Simulation summary

formula  space group  method  result
BeCoSiO4  I-4  r²SCAN+U  ρ 3.70 g/cm³; energy relative to the most stable decomposition products 32 meV atom⁻¹
Cl6 Re1 V1  R3, no. 146  r²SCAN+rVV10  ρ 4.19 g/cm³; E_coh 3.88 eV/atom
LiCuF4  P21/c  r²SCAN+rVV10  ρ 3.87 g/cm³; energy relative to the most stable decomposition products 56 meV atom⁻¹; E_coh 3.72 eV/atom
Cs2 O7 Sb4  C2, no. 5  r2SCAN  ρ 4.33 g/cm³; E_coh 3.87 eV/atom
Cl1 O4 Sb3  P2/c, no. 13  r2SCAN  ρ 5.26 g/cm³; energy relative to the most stable decomposition products 1 meV atom⁻¹; E_coh 3.91 eV/atom
K1 Np1 O4  I4mm, no. 107  r2SCAN  ρ 4.77 g/cm³; E_coh 5.32 eV/atom
Mg1 P1 Rb1  P4/nmm, no. 129  LAK  ρ 2.95 g/cm³; energy relative to the most stable decomposition products -114 meV atom⁻¹
Cu1 I4 Mo1  Pmc21, no. 26  HSE06+D3  ρ 5.90 g/cm³